{"compound": "AgSe3", "space_group": "I4/mmm", "method": "DFT-r2SCAN", "visible light transmittance of a 10 nm film [%]": 26}